transition-state theory on ωB97M-V//r2SCAN+rVV10 gives butanethiol adsorbed on methylated amorphous SiO2 (a model of SiOCH), with 2.8 Si-CH3 and 1.4 OH per nm² (1.45 nm² cell, gas at 10 Pa) (remark: not checked against measurements; one patch of a glass that a learned potential made; the slab may have a lower form) a log10 of the equilibrium fractional coverage by the intact molecule, ignoring reactions (250 °C) of -6.2.
BEEF-vdW on rev-vdW-DF2 geometries predicts that an ordered monolayer of the carboxylic acid C3H6O2 (R-COOH → RCOO* + H*, R = ethyl, H* on a surface anion) on pristine m-HfO2(001) (2.53 molecules/nm², 2 per cell) (remark: not checked against measurements; includes a rearrangement of the surface) has a reaction energy per molecule (from the uncoated surface and the gas, negative if favourable) of -2.20 eV.
transition-state theory on optB88-vdW//r2SCAN+rVV10 predicts that the reaction [C6H5N]H* + CoCp2 → [C6H5N]Co(C5H5)* + CpH (CoCp2 = bis(cyclopentadienyl)cobalt) at a full inhibitor layer of aniline (bound by aniline → C6H6N* + ½ H2; 2.0 per nm²) on bare Co(0001) (1.47 nm² cell, gas at 10 Pa) (remark: not checked against measurements; a spectator ligand has slipped on or left its metal; its electronic state is in doubt; with estimated vibrations) has a log10 of the rate constant of the reaction from the adsorbed state in s⁻¹ (250 °C) of -4.8.
r2SCAN+rVV10 gives an inhibitor layer of butyl(dimethylamino)dimethylsilane (bound by SiMe2(nBu)(NMe2) → SiC8H20N* + ½ H2) on clean Mo(110) (1.54 nm² supercell, coverage of 0.7 molecules/nm²) a work function of 3.69 eV.